Calculated properties

r2SCAN predicts that monoclinic FeNbO4 in P2/c (+1% biaxial strain in the (001) plane) (remark: doubtful) has a harmonic average of the effective mass of holes over crystal directions of 1.797 m₀. PBEsol predicts that Ba3ScAlO6 in Cmmm has a harmonic average of the effective mass of holes over crystal directions of 1.290 m₀ and a ΔE relative to the Cmcm configuration of 2.118 meV per atom. rVV10 gives C10H4N2S2 in P21/c (+1% biaxial strain parallel to (010)) a harmonic average of the effective mass of holes over crystal directions of 2.729 m₀. rev-vdW-DF2 predicts that PbS in Cmcm (under an applied pressure of 8 GPa) has a harmonic average of the effective mass of holes over crystal directions of 0.163 m₀ and a median optical transition energy of 2.930 eV. In experiments on PbS (Fm-3m) at ambient pressure, the hole mass is 0.1 m_e (approximate).